* Zn₂RuTi₃, (101)-cut slab, film thickness ~9 Å, {310}-oriented with respect to the parent cubic axes: HSE12s calculated E_gap 0.00 eV